DFT results

Q: What does r²SCAN give for tantalum on the silicon sublattice at the Si core of a basal 90° Shockley partial in SiC (P63mc, hexagonal) (4H polytype, Burgers vector 1/3⟨1-100⟩, line along ⟨11-20⟩, glide plane (0001), core structure: glide set, with the single-period reconstruction, one defect per 12.3 Å of line)?
A: The distance from Ta to its nearest atom (in the bulk, charge +1) is 2.02 Å and the Löwdin charge of Ta (in the bulk, charge +1) is 1.27 e.